DFT results

- NbNiAs, (100) film, about 9 Å thick: PBEsol calculated band gap 0.00 eV
- Sc<sub>3</sub>PdCu<sub>8</sub> in P3m1, No. 156: N12 electronic density of states near the Fermi level (within about 0.4 eV) 0.644 states/eV per atom
- TaNi14Zn in P4/mmm, neutral O interstitial, 32-atom cell: HSE06 total spin moment m<sub>s</sub> of the cell 16.07 Bohr magnetons, largest on-site spin moment 1.185 Bohr magnetons
- Hf<sub>2</sub>ZrCoCu<sub>2</sub>Al<sub>3</sub> in Amm2, No. 38: SOGGA electronic density of states near the Fermi level (within about 0.2 eV) 0.717 states/eV per atom
- MgMnBi2S4Br2 in C2/m, (110) surface, 11.1 Å film: HSE06 (remark: not the ground state) CBM depth below vacuum 3.84 eV
- YScCu in P4/nmm: PET-OMAD-S (machine-learned potential) bulk elastic modulus 65 GPa
- InGa<sub>6</sub>P<sub>7</sub> in R3m, No. 160, neutral vacancy on the Ga sublattice (VGa) (site 5 of 6), 42-atom cell: r2SCAN (remark: doubtful: the moment doesn't fit the electron count, so bands are partly filled on this k-mesh) total spin moment m<sub>s</sub> of the cell 2.103 Bohr magnetons, largest on-site spin moment 0.324 Bohr magnetons
- LaAgSeTe in P2<sub>1</sub>/c, No. 14, S replacing Te (STe), 1 in 8: mBEEF (remark: doubtful: it includes the strain energy of another functional's geometry) substitution energy -0.30 eV